Calculated properties

| compound | symmetry | case | method | remark | calculated E_g [eV] |
|---|---|---|---|---|---|
| TaNi5 | C2/m, monoclinic | (1 0 0) surface, film 3.8 angstroms in thickness | HSE12s | - | 0.0 |
| NbMoN2 | P63/mmc | (11-20) surface, 7.2 Å film | LDA | - | 0.0 |
| AgSbTe | C2/m, monoclinic | - | HSEsol+SOC | doubtful: this method may have relaxed the cell to another structure than the given one | 0.0 |
| IrNi3 | P4/mmm | (110) surface, 11.0 Å film | LDA | - | 0.0 |